{"formula": "Al1 As1 Ga3 N2 Sb1", "sg": "Pmm2", "xc": "SCAN", "remark": "doubtful: it includes the strain energy of another functional's geometry", "energy of mixing from Al4N2AsSb and Ga4N2AsSb in the Pmm2 structure [meV/atom]": 43.27}